At the r2SCAN+rVV10 level, the •Si≡Si3 defect near the Al2O3/Si(001) interface (0.9 Å into the Si from interface 1, the upper (001) face of Si against Al2O3, total charge 0, reaction: Si• + NH3 → Si-NH2 + H) (remark: one path at one site in one model; the bonds that change differ from those named; the released atom ends up bonded, not free; not checked against measurements) shows an energy of the initial state with respect to the neutral dangling bond plus free NH3 of -0.58 eV and a relative energy of the transition state (zero: separated neutral dangling bond and NH3 gas molecule) of 1.14 eV.
At the r2SCAN-D4/SMD//B3LYP-D4 level, the aqueous oxidation of the Si-C bond of Si(OH)3-CH2SiH3 (a cluster model of SiC or SiCO) by peracetic acid (3 additional explicit water molecules, 1 M etchant, stepwise oxidation) (remark: this method missed its lab check; the change with temperature is unreliable) shows a decadic logarithm of the Eyring–Polanyi rate per bond in s⁻¹ at 80 °C with etchant at 1 mol dm⁻³ of -2.1.